compound  space group  theory  result
HgPbF4  I41/amd  r²SCAN+rVV10  ρ_calc 8.69 g/cc; E_compound − E_competing phases 2 meV per atom; atomization energy per atom 3.35 eV atom⁻¹
Be5ZnN4  R3m  r2SCAN  ρ_calc 3.70 g/cc; atomization energy per atom 4.92 eV atom⁻¹